Simulation summary

Crystal  Symmetry  System  Method  Remark  Result
(3 3 2)-oriented Ta$_{2}$Be surface  I4/mcm, No. 140  -  r2SCAN  -  specific surface energy 3.01 J/m^2
NdCu4Ag  #216  (110) surface  r2SCAN  -  electron work function 3.71 eV
ZnBeO$_{2}$  I-42d, No. 122  -  PBEsol, with HSE06's band energies  -  acoustic scattering fraction of the p-type resistivity ρ$_{ac}$/ρ (nearest 5%) 15 %; hole transport relaxation time τ$_{h}$ 15 fs; c-axis hole mobility (tetragonal, trigonal or hexagonal crystal) 18 cm²/Vs; hole mobility μ$_{h}$ along the most favorable axis, calculated with full matrix elements 18 cm²/Vs; magnitude of the Seebeck coefficient at a hole concentration of 10¹⁸ cm⁻³ in that model 560 uV/K; hole DOS effective mass from the HSE06 band structure 1.94 m0
LiCa$_{3}$Si$_{2}$N$_{5}$  C2/c, No. 15  -  r2SCAN  -  average volume per atom 12.3 Å^3/atom
Pd$_{2}$Cu$_{5}$Ga  P4/mmm, No. 123  -  r2SCAN  -  density 9.84 g cm⁻³; decomposition energy (negative if stable) 35 meV per atom; E$_{coh}$ 4.03 eV atom⁻¹; Fermi-level density of states 0.20 per eV per atom
Ra2MnS3  Pnma  -  r2SCAN+rVV10  without scattering by spins  κ$_{L}$ along a at room temperature (BTE, r2SCAN) 2.01 W m⁻¹ K⁻¹; lattice thermal cond. κ$_{latt}$ ∥ b (T = 300 K, r2SCAN, Boltzmann eq.) 2.95 W m⁻¹ K⁻¹; lattice thermal conductivity along [001] at room temperature obtained by solving the BTE with r2SCAN force constants 1.88 W m⁻¹ K⁻¹; average lattice thermal conductivity κ$_{L}$ at room temperature without isotope scattering (Boltzmann transport equation, r2SCAN) 2.28 W m⁻¹ K⁻¹; κ$_{L}$ along the highest-κ direction at room temperature (r2SCAN, BTE) 2.95 W m⁻¹ K⁻¹
Al$_{2}$BiAs  I-42d, No. 122  -  r2SCAN+rVV10  -  κ$_{L}$ along the highest-κ direction at room temperature (r2SCAN, BTE) 20.30 W m⁻¹ K⁻¹
SrAlSiN$_{3}$  Cc, No. 9  -  HSE06  -  computed minimum direct band gap 4.73 eV
SrHg2In2  I4/mmm  -  r2SCAN  -  average volume per atom 27.3 Å^3/atom
monoclinic Ba$_{2}$MgSi$_{2}$O$_{7}$  -  -  r2SCAN+rVV10  -  net magnetic moment μ 0.00 μB/atom
CuGaSiSe$_{4}$  I-4, No. 82  -  phonons at Γ and the response to a field (r2SCAN)  -  static dielectric constant ε$_{s}$ (AMSET input) 9.8; effective energy of the polar optical phonons 30 meV
CaCr3(P2O7)2  P21/c  -  r2SCAN+U  -  density 3.39 g cm⁻³; decomposition energy (negative if stable) 62 meV per atom
Mn$_{3}$Si$_{2}$Se$_{6}$  P-31c, No. 163  -  r2SCAN  -  computed E$_{g}$ 1.33 eV
(1 3 0)-oriented K$_{2}$MnCr$_{2}$Se$_{6}$ surface  C2/m, No. 12  -  r2SCAN  -  specific surface energy 0.45 J/m^2
Na2BaGeTe4  I-42m  -  HSE06  -  computed minimum direct band gap 0.84 eV; computed band gap with SOC 0.85 eV; density 4.82 g cm⁻³; decomposition energy (negative if stable) 15 meV per atom
Ba$_{3}$Ti$_{2}$O$_{7}$  Fmm2, No. 42  -  r2SCAN  -  net magnetic moment μ 0.00 μB/atom
Cu$_{2}$TeS  P-4m2, No. 115  -  HSE06  -  average volume per atom 20.9 Å^3/atom
ScNi2Si3  I4/mmm  -  r2SCAN  -  computed E$_{g}$ 0.00 eV
AcGaO$_{3}$  Pm-3m, No. 221  gap: HSE06, wavelength: 365, thickness: 500  r2SCAN with independent particles and HSE06's gap  -  polarization anisotropy of the absorption onset 0.00 eV; linear absorption coefficient at a wavelength of 365 nm 0.00 per μm; maximum theoretical power conversion efficiency (PCE) of a solar absorber layer 500 nm thick 0.0 %; ion-clamped dielectric constant within the independent-particle approximation (IPA) 4.15; Abbe number 49.7
Ag$_{2}$MgSnTe$_{4}$  I-42m, No. 121  -  HSE06  -  computed minimum direct band gap 0.84 eV; computed band gap with SOC 0.61 eV
GdYV$_{2}$O$_{8}$  I-4m2, No. 119  -  r2SCAN+U  -  thermal-conductivity-weighted median phonon mean free path Λ$_{50}$ at room temperature (Boltzmann transport, r2SCAN with Hubbard U) 34.0 nm; four-phonon contribution to the total scattering rate of heat-carrying phonons at room temperature (BTE, r2SCAN+U) 6.5 %
InSiTe$_{3}$  P-31m, No. 162  -  r2SCAN  -  high-frequency dielectric constant ε$_{∞}$ 11.02
Ni$_{7}$Ge  Fm-3m, No. 225  -  r2SCAN  -  bulk modulus B 208 GPa
HfSiO$_{4}$  I4$_{1}$/amd, No. 141  -  r2SCAN with the gap of HSE06, with independent particles  -  largest principal static electronic refractive index n(0) 1.90; single-oscillator energy E$_{0}$ 12.2 eV
Hf4SbN3  P63/mmc  -  r2SCAN, from the Fermi surface  -  average unscreened plasma frequency 4.06 eV
CsLuS$_{2}$  P6$_{3}$/mmc, No. 194  -  Boltzmann equation in r2SCAN  -  fraction of the phonon thermal conductivity carried by interband tunneling at room temperature (r2SCAN BTE) 1.93 %; ratio of κ$_{L}$ in the most conductive direction to that in the least conductive at room temperature (Boltzmann transport, r²SCAN) 1.85; lowest directional κ$_{L}$ at room temperature (r2SCAN) 2.46 W m⁻¹ K⁻¹; mean fractional phonon linewidth at room temperature from r²SCAN Boltzmann transport calculations 1.80 %; average κ$_{L}$ at room temperature (BTE, r2SCAN) 3.85 W m⁻¹ K⁻¹
Cu2FeO4  Imma  -  r2SCAN+U  -  computed minimum direct band gap 0.64 eV
Y$_{5}$Co$_{2}$Au  I4/mcm, No. 140  -  r2SCAN  -  net magnetic moment μ 0.00 μB/atom
InGaO2  Ima2  -  r2SCAN  -  average volume per atom 14.7 Å^3/atom
MnCo3Ga4  Cm  -  r2SCAN  -  bulk modulus B 138 GPa
Cu$_{2}$SiSe$_{2}$S  Cmc2$_{1}$, No. 36  -  strained cells' levels (r2SCAN, without spin-orbit coupling)  -  electron deformation potential 6.2 eV
(11-20)-oriented BaAg$_{3}$Cd$_{2}$ surface  P6/mmm, No. 191  -  r2SCAN  -  electron work function 3.50 eV